Simulation summary

formula & symmetry & case & theory & remark & result \\
\hline
Hf$_{2}$SnSiO$_{8}$ & No. 119 & $\mathrm{Bi_{Hf}}$ center (4-fold site), 1 in 4 & B3LYP & doubtful: the k-mesh, or the interpolation on it, may be too coarse & calculated largest gap near E$_{F}$ 2.095 eV; M$_{tot}$ per cell 0.500 μB; maximum spin magnetic moment on a single atom 0.119 μB \\
La & - & thin (0001)-oriented layer, about 9 Å thick & DFT-PBE & - & work function φ 3.1 eV \\
MnBi$_{2}$Te$_{4}$ & No. 166 & 2D sheet, 2 layers & vdW-DF-C09 & - & maximum spin magnetic moment on a single atom 4.434 μB \\
In$_{3}$GaTeSe$_{3}$ & No. 156 & $\mathrm{Bi_{Te}}$ center, 1 in 4 & PBE+D3(BJ) & - & unit-cell edge length a 4.006 Å; c lattice constant 16.95 Å; doped-site bond distance d$_{avg}$, averaged over the 3 nearest neighbours 2.927 Å; change in cell volume per atom -0.589 % \\
RuFeCl6 & R3 & sheet, 2 layers & rev-vdW-DF2 & doubtful & mean distance to the closest neighbouring atom 2.353 Å; height difference Δz between the highest and lowest atoms 8.398 Å; average interlayer distance d 5.687 Å \\
MoSeTe & Pm & Sb substituting for Te (site 3 of 4), 12.5% Sb & optB88-vdW & - & DOS within ~0.4 eV of E$_{F}$ 0.409 states/eV per atom \\
InAl$_{2}$GaAs$_{2}$Sb$_{2}$ & No. 6 & - & DFT-PBEsol & - & formation enthalpy -0.2 eV per atom \\
rhombohedral Bi2Se3 & R-3m & As substituting for Se (3-fold site), 4.76% As & PBE+D3(BJ) & - & unit-cell edge length a 4.129 Å; c lattice constant 28.31 Å; doped-site bond distance d$_{avg}$, averaged over the 3 nearest neighbours 2.830 Å; change in cell volume per atom -0.829 % \\
LiBSe$_{2}$ & No. 156 & (11$\bar{2}$0) surface plane, 3.5 Å film & HSE06@PBE & - & VBM depth below vacuum 6.2 eV \\
MoGe$_{2}$ & - & thin (001)-oriented layer, about 8 Å thick, with As for the outermost Ge & DFT-r2SCAN & - & work function φ 4.9 eV \\
ScAlO$_{3}$ & No. 161 & - & PBEsol0 & - & calculated band gap E$_{g}$ 7.4 eV \\
MnP & No. 62 & (001) surface plane, 11.6 Å film & DFT-r2SCAN & doubtful & work function φ 5.1 eV \\
MnP-type PtGe & No. 62 & (100) surface plane, 8.6 Å film & DFT-PBE & - & DOS within ~0.2 eV of E$_{F}$ 0.455 states/eV per atom \\
Ge$_{5}$Si & No. 156 & (11$\bar{2}$0) surface plane, 4.0 Å film, hydrogen-capped & HSE06@PBE & - & calculated direct band gap 2.736 eV \\
Ti$_{2}$GaSi & - & thin (010)-oriented layer, about 10 Å thick (on the ordered crystal's own axes), with Al for the outermost Ga & DFT (LDA) & - & calculated band gap E$_{g}$ 0.0 eV \\
CdMnSeTe & No. 160 & (11$\bar{2}$0) surface plane, 6.5 Å film & DFT-PBEsol & not the ground state & VBM depth below vacuum 4.6 eV \\